Simulation summary

| crystal | symmetry | case | functional | remark | result |
|---|---|---|---|---|---|
| ZrAl3-type Pd3Tl | No. 139 | - | r2SCAN+SOC | doubtful | near-Fermi-level density of states (DOS, window half-width ≈ 0.2 eV) 0.272 states/eV per atom |
| Bi2RuFeO6 (bismuth ruthenium iron oxide) | No. 146 | (0001) in-plane biaxial strain of -0.5% | DFT (PBEsol) | - | near-Fermi-level density of states (DOS, window half-width ≈ 0.2 eV) 0.675 states/eV per atom; spin polarization P close to the Fermi level 23.01 %; highest spin moment of any atom 3.596 μ_B; energy relative to the unstrained structure 0.449 meV atom⁻¹; mean in-plane stress (negative in compression) -1.156 GPa |
| MnTe | P63/mmc | +3.6% biaxial strain in the (0001) plane | DFT (PBEsol) | doubtful | near-Fermi-level density of states (DOS, window half-width ≈ 0.2 eV) 0.412 states/eV per atom |
| intermetallic WMo2Ni2 | No. 12 | - | DFT (PBE) | - | near-Fermi-level density of states (DOS, window half-width ≈ 0.2 eV) 0.683 states/eV per atom |